Simulation summary

Calculations on Zn4As3P5 in P1 with DFT-r2SCAN yield a reciprocal of the direction-averaged inverse hole effective mass of 0.495 m₀.